First-principles data

With PBE0-D3(BJ), we obtain for gaseous Mn(hfac)2 (hfac: hexafluoroacetylacetonato) an energy of the quartet relative to the sextet of 77.1 kJ/mol. With ωB97M(2)//PBE0-D3(BJ), we obtain for gaseous ReF2 an energy of the quartet relative to the sextet of 35.8 kJ/mol and an energy of the broken-symmetry doublet relative to the sextet of 56.2 kJ/mol. With ωB97M-V//PBE0-D3(BJ), we obtain for gaseous Mn(tfac)2 (tfac: trifluoroacetylacetonato) an energy of the quartet relative to the sextet of 101.8 kJ/mol.